1. rhombohedral Mn₂CrSbO₆(0001) (R3, no. 146): r²SCAN+U surface energy 0.75 J/m2
2. tetragonal CaCu₂O₄(2 1 1) (I4₁/a, no. 88): r2SCAN surface energy 1.39 J/m2
3. tetragonal Sc₂GeSe(1 0 1) (I4₁/amd, no. 141): r2SCAN surface energy 0.95 J/m2
4. rhombohedral Bi₄Te₅S(0001) (R3̄m, no. 166): r²SCAN+rVV10 surface energy 0.15 J/m2
5. Hf2ZrO (Cc), (31-1) surface: r2SCAN surface energy 2.03 J/m2
6. tetragonal Sc₃AgO(1 1 0) (I4/mcm, no. 140): r²SCAN+rVV10 surface energy 1.67 J/m2
7. CdSiSb2 (I-42d), (101) surface: r²SCAN+rVV10 surface energy 0.65 J/m2
8. monoclinic InNb₃O₉(1 0 2̄) (P2₁, no. 4): r2SCAN surface energy 0.80 J/m2
9. Cr2TeO6 (P42/mnm), (100) surface: r²SCAN+U surface energy 1.69 J/m2
10. tetragonal FeCo₃Al₂(1 0 2) (P4/mmm, no. 123): r2SCAN surface energy 2.59 J/m2
11. monoclinic Ti₅VC₆(1 0 1̄) (C2/m, no. 12): r2SCAN surface energy 1.64 J/m2
12. tetragonal CuHg₂InS₄(0 0 1) (I4̄2m, no. 121): r2SCAN surface energy 0.29 J/m2
13. rhombohedral Mg₃HgTe₄(112̄0) (R3m, no. 160): r²SCAN+rVV10 surface energy 0.42 J/m2
14. cubic Tm₄NiAl(1 0 0) (F4̄3m, no. 216), no spin: r2SCAN surface energy 1.37 J/m2
15. cubic Zr₂Co₆C(3 1 1) (Fm3̄m, no. 225): r2SCAN surface energy 2.40 J/m2
16. orthorhombic W₂FeB₂(1 1 0) (Immm, no. 71): r2SCAN surface energy 3.43 J/m2
17. scheelite holmium orthoarsenate(0 0 1): r²SCAN+rVV10 surface energy 1.17 J/m2
18. Re3Fe13 (Amm2), (131) surface: r2SCAN surface energy 2.90 J/m2
19. Y2Ni2In (Cmmm), (010) surface, no spin: r2SCAN surface energy 1.25 J/m2
20. hexagonal Hf₆NiBi₂(112̄0) (P6̄2m, no. 189), no spin: r2SCAN surface energy 1.50 J/m2
21. hexagonal Ta₂Cr₃Si(0001) (P6₃/mmc, no. 194), no spin: r2SCAN surface energy 3.61 J/m2
22. cubic LiAg₃O₄(2 1 0) (P4̄3n, no. 218): r2SCAN surface energy 0.81 J/m2
23. Bi2Ge2S5 (Pnma), (101) surface: r²SCAN+rVV10 surface energy 0.39 J/m2
24. monoclinic barium trimolybdate (BaMo₃O₁₀) (P2₁/c, no. 14), (0 0 1)-oriented surface: r2SCAN (remark: perhaps lowered by a distortion) surface energy 0.32 J/m2